Cu-for-Si substitution at the Σ5 (310)[001] STGB of fluorite CoSi$_{2}$ (solute replacing Si at 1.2 Å from the GB plane, coverage of 1 atom per 0.89 nm²) was studied in r²SCAN (remark: not checked against measurements), where its segregation energy from a substitutional site in bulk CoSi2 (negative if bound) equals -0.84 eV.